Computed values

With LAK, we obtain for ordered HgS0.8Se0.2 in I-4m2, no. 119 a V/N of 28 Å³/atom.

With DFT (PBEsol), we obtain for a nanosheet of Sn3BiSb5Te12 an E_f of -0.2 eV atom⁻¹.

With r2SCAN meta-GGA, we obtain for Ti2IrNiSi2 in P21/m an E_f of -0.9 eV atom⁻¹.

With DFT (PBEsol), we obtain for barium titanium tin oxide (Ba2TiSnO6) in P4/mmm, no. 123 (-1.5% biaxial strain in the (110) plane) a theoretical Eg^dir of 2.001 eV.

With PET-MAD-S 1.6 (machine-learned potential), we obtain for Sc2InGaN4 in P2/m an E_f of -1.1 eV atom⁻¹.

Calculations on hexagonal dinickel phosphide with WC yield a D(E) averaged from about 0.2 eV below to about 0.2 eV above EF of 0.609 states/eV per atom.

With DFT (PBE), we obtain for nickeline (NiAs) in P63/mmc (at 2.5 GPa) a lattice constant a of 3.629 angstrom, a lattice parameter c of 5.009 angstrom, a density of 7.769 g/cc, a mean nearest-neighbor separation of 2.441 angstrom, a smallest first-neighbour distance of arsenic of 2.441 angstrom and a first-shell As bond distance (max.) of 2.441 angstrom. In experiments on NiAs (NiAs type, P63/mmc) at ambient pressure, a = 3.61, c = 5.02 Å. In experiments on NiAs (nickeline, P63/mmc) at ambient pressure, the density is 7.8 g/cm³ (printed as specific gravity).

Calculations on CsCl-type AgI in Pm-3m with r2SCAN meta-GGA (remark: doubtful: it includes the strain energy of another functional's geometry) yield a ΔE (vs. P63mc phase) of 318.9 meV/atom.